Simulation summary

## gas-phase reaction RhF3 + SiH4 → RhHF2 + SiH3F
transition-state theory on ωB97M(2)//ωB97M-V results
remark: not checked against measurements; the reactants first form a complex; oxidative addition wasn't searched
lg(k′/s⁻¹) at 400 °C and 100 Pa coreactant partial pressure, pseudo-first-order: 6.6

## tricarbonyl(1,3-cyclohexadiene)ruthenium adsorbed on bare Cu(111), coverage 1.14 per nm², intact
rev-vdW-DF2 results
remark: at best metastable, as a reacted form is lower in r2SCAN+rVV10
min. d(C–Cu), adsorbate C to surface Cu: 1.98 Å

## Si-O bond breaking by acid hydrolysis (H3O⁺, aqueous) in the Si(OH)F2-OSi(OH)3 cluster model of SiO2, 3 further explicit waters, etchant at 1 mol/L, associative path
r²SCAN-D4/SMD//B3LYP-D4 results
remark: this method missed its lab check; probably too high, as the hydronium must stay beside the bond
Δ‡G at 25 °C (greatest increase from the reactants or any preceding local minimum): 65.1 kJ/mol
log10 of the pseudo-first-order Eyring rate constant per bond in s⁻¹ at 25 °C and 1 mol/L etchant: 1.4

## gas-phase dissociation FeCp(CO)⁺ → Fe(CO) + Cp⁺
ωB97M-V//ωB97X-D3(BJ) results
remark: not checked against measurements; a ground state's spin is unsure
0 K dissociation energy: 5.50 eV

## Re(0001) whose terrace holds 3.8 O atoms per nm², etch step *ReO + *O → ReO2(g) (the Re is an adatom, and takes O from the terrace), 1.05 nm² cell
r²SCAN+rVV10 results
zero-point-energy contribution to the activation barrier: -0.02 eV

## monoclinic (P21/c) ZrO2 with Ba on 6.25% of the cation sites and compensating vacancies on 3.12% of the O sites, stress-free, one quasi-random Zr30Ba2O62 cell
r²SCAN+rVV10 results
tr(ε^S)/3 (static, relative): 20.4
smallest principal component of the clamped static dielectric tensor: 16.9
ε_2^S (static, ε_1^S ≤ ε_2^S ≤ ε_3^S, principal values): 22.0
highest principal component of the static clamped-strain permittivity: 22.2

## AlSb in F-43m, carbon-on-aluminum substitution (CAl)
DD-RSH-CAM results
remark: spin-orbit coupling matters here, and is left out; this method missed its lab check
ε(0/1+) − E_v: 0.68 eV
donor ionization energy (0/1+): 1.11 eV
acceptor ionization energy (1−/0): 1.06 eV
E_c − ε(1−/0): 0.73 eV

## amorphous In-Ga-Zn oxide (In:Ga:Zn = 2:1:1), O atom (bonded to 1 In, 1 Ga and 2 Zn; 3.32 Å from the defect) at an O vacancy (charge 0; the missing O was bonded to 3 In and 1 Zn; nearest metals Zn at 1.7 Å, In at 2.1 Å, In at 2.1 Å, In at 2.6 Å and In at 3.5 Å)
r²SCAN results
remark: not checked against measurements; a learned potential made the glass; with the core hole its sign may differ
initial-state chemical shift of the O 1s binding energy from its mean in the defect-free film: 0.34 eV
initial-state contribution to the O 1s binding energy shift, referenced to the same atom with no defect present: 0.00 eV